Calculated properties

Mn substituting for Si at the Σ3 (112)[1-10] symmetric tilt grain boundary in fluorite CoSi2, substituting for Si 2.1 Å from the boundary plane, one solute atom per 1.04 nm² by r2SCAN (remark: not checked against measurements) → segregation energy from a substitutional site in bulk CoSi2 (negative if bound) -0.30 eV